AlHCl* → AlCl* + H* on Ni(111)
functional: harmonic transition-state theory on rev-vdW-DF2
remark: this method missed its lab check on barriers; the saddle is mainly another motion than the bond's breaking
decadic logarithm of the forward rate coefficient in s⁻¹ at 200 °C: 10.5
decadic logarithm of the forward rate coefficient in s⁻¹ at 300 °C: 10.9
decadic logarithm of the forward rate coefficient in s⁻¹ at 400 °C: 11.2
log10 of the reverse rate coefficient in s⁻¹ per surface site at 300 °C, for unit coverages of the reacting species: 3.4

(211) twin boundary in rutile TiO2
functional: HSE
remark: from thin grains and few k-points, so it can be tenths of an eV off; may depend on the cell's size
calculated E_gap: 3.56 eV
highest filled level measured from the bulk valence band maximum: -0.07 eV
lowest unoccupied level with respect to the bulk conduction band bottom: 0.09 eV

PdBr⁺ + O + 2e⁻ channel in electron ionization of gaseous PdOBr
functional: ωB97M-V//ωB97X-D3(BJ)
remark: not checked against measurements; unsure, as CCSD(T) disagrees
thermochemical threshold Eth(0 K): 11.41 eV

Sn-substituted 3C-SiC (F-43m) at a doping level of 1.8×10²¹ atoms/cm³ (3.7% of C lattice positions), neutral dopants on a regular lattice, r2SCAN cell of the dopant-free crystal, SOC off
functional: r²SCAN
remark: not checked against measurements
CB group velocity divided by that of the pristine host, corrected for supercell folding and taken at the level one electron per impurity atom would reach: 0.99
Bloch character of the unfolded conduction band at the filling level for one electron per dopant atom: 82 %
Sn character of the CB (at EF for 1 e⁻ per dopant): 5.9 %
replaced-atom character of the undoped conduction band at the energy corresponding to a filling of one electron per dopant: 1.1 %

(001)-stacked superlattice of perovskite-structured SrTiO3 and BaTiO3, 3 and 1 cation planes in turn, stress-free, space group Cm, pseudocubic axes a ≤ b
functional: PBEsol on r²SCAN+rVV10 geometries
remark: not checked against measurements; its symmetry isn't settled
a-axis Born effective charge averaged over the Ti atoms: 6.96 e
avg. Ti Born effective charge (BEC, bb component): 6.96 e
avg. Ti Born effective charge (BEC, cc component): 6.87 e
a-axis Born effective charge averaged over the O atoms: -3.19 e
avg. O Born effective charge (BEC, bb component): -3.19 e
avg. O Born effective charge (BEC, cc component): -3.16 e

an extra Na atom in amorphous In2O3, charge +1, Fermi level at mid-gap, mean over cells' lowest sites
functional: PBEsol on r²SCAN geometries
remark: not checked against measurements; a learned potential made the glass
heat of solution relative to bulk Na: -2.40 eV
solution energy relative to an isolated Na atom: -3.56 eV

surface reaction CHC_ads → CH_ads + C_ads over Ir(211)
functional: r²SCAN+rVV10//rev-vdW-DF2
remark: the same calculation in rev-vdW-DF2 missed its lab check
activation barrier relative to the adsorbed reactant: 1.33 eV

AlHF on Ru(0001)
functional: r²SCAN+rVV10//rev-vdW-DF2
remark: the same calculation in rev-vdW-DF2 missed its lab check
ΔE_form with Al(s) and HF(g) as reference states: -3.64 eV

SiClF3_ads → SiClF2_ads + F_ads on silicon-terminated NbSi2(10-12)
functional: harmonic transition-state theory on optB88-vdW//rev-vdW-DF2
remark: the same calculation in rev-vdW-DF2 missed its lab check on barriers
decadic logarithm of the forward rate coefficient in s⁻¹ at 200 °C: 4.3
decadic logarithm of the forward rate coefficient in s⁻¹ at 300 °C: 5.6
decadic logarithm of the forward rate coefficient in s⁻¹ at 400 °C: 6.5
log10 of the reverse rate coefficient in s⁻¹ per surface site at 300 °C, for unit coverages of the reacting species: 3.2
log10 of the reactive sticking coefficient at 300 °C: -7.2

TiAl3 (No. 139), interstitial H diffusion, over-barrier hopping only, along the fastest axis, (001) in-plane
functional: r²SCAN+rVV10 + harmonic transition-state theory on rescaled r²SCAN geometries and vibrations
remark: not checked against measurements
common logarithm of the diffusion constant in m² s⁻¹ at 100 °C: -12.3
common logarithm of the diffusion constant in m² s⁻¹ at 400 °C: -9.5
common logarithm of the diffusion constant in m² s⁻¹ at 800 °C: -8.3
activation energy for diffusion from the Arrhenius slope at 400 °C: 0.45 eV
log₁₀[D₀/(m² s⁻¹)] at 400 °C: -6.1

CF2 adsorbed on the hydroxylated monoclinic ZrO2 (-111) surface (4.5 bridging OH/nm²), molecularly adsorbed at 0.75 per nm²
functional: r²SCAN+rVV10
remark: at best metastable, as a reacted form is lower in r2SCAN+rVV10
d_min(C_ads-Zr_surf): 2.38 angstrom
d_min(F_ads-Zr_surf): 2.36 angstrom
d_min(C_ads-O_surf): 1.36 angstrom
shortest H···F hydrogen-bond distance (surface O-H donor): 2.04 angstrom
largest change in carbon-fluorine bond length on adsorption: 0.206 angstrom

4H-SiC, Ga substituting for C, 4H polytype, hexagonal carbon site, q = +1, 2 unpaired spins
functional: r²SCAN + T-matrix
remark: not checked against measurements; the defect's scattering is probably a little low; a weak resonance can come from the cell's size; leaves out scattering by the defect's spin or reorientation
resonance frequency for phonon scattering: 4.2 THz